Formula & Case & Functional & Remark & O K-edge absorption cross section at the 1st of 5 peaks [Mb] & Maximum cross-section σ_max of O K-edge absorption peak 2 of 5 [Mb] & O K-edge XANES peak cross-section (peak 3 of 5) [Mb] & O K-edge absorption cross section at the 4th of 5 peaks [Mb] & O K-edge absorption cross section at the 5th of 5 peaks [Mb] \\
\hline
amorphous form of InGaZnO4 & O atom (neighbours Zn at 2.09 Å (which has 5 O), Ga at 2.11 Å (5 O), In at 2.14 Å (5 O), In at 2.18 Å (5 O)), no defects, quench #2, broadening = 1 eV, energy calibrated to expt. ZnO peak & r2SCAN with a full core hole & not checked against measurements; a learned potential made the glass & 0.91 & 0.93 & 0.79 & 0.69 & 0.43 \\